With DFT-HSE06, we obtain for a (11-20) slab of CoAs₂O₆ (P-31m, no. 162) (film thickness 7.2 Å) (remark: not the ground state) a largest spin moment on one atom of 2.708 μB. With BLYP, we obtain for a film, in (11-20) orientation, of PdSrSb (thickness: approx. 9 Å, indexing: ordered cell) a work function of 3.26 eV. Calculations on a (001) slab of AlSr₂O₄ (I4/mmm, no. 139) (film thickness 6.2 Å) with DFT-HSE06 (remark: doubtful: it includes the strain energy of another functional's geometry) yield a surface energy of 0.57 J/m². Calculations on Au substituting for Ti in geikielite (MgTiO3) (R-3) (1 in 14) with TM yield a net spin moment of the cell of 1.003 μB and a largest spin moment on one atom of 0.388 μB. With DFT-r2SCAN, we obtain for NbTa₂HfN₄ (P3m1, no. 156) a formation energy of -1.40 eV per atom. With r2SCAN+SOC, we obtain for Hf substituting for Zr (next to 4 Sc and 8 Zr) in Sc4Zr5 (I4/mmm) (1 in 15) a density of states within about 0.4 eV of the Fermi level of 1.328 states/eV per atom. With SCAN, we obtain for Rh₄ScY₃Te₄ (P-43m, no. 215) a hole mass (harmonic mean over directions) of 0.134 m_e. Calculations on Co substituting for V in VRh (P4/mmm) (1 in 16) with DFT-PBEsol yield a density of states within about 0.4 eV of the Fermi level of 1.046 states/eV per atom, a spin polarisation near the Fermi level of 1.14 % and a largest spin moment on one atom of 0.500 μB.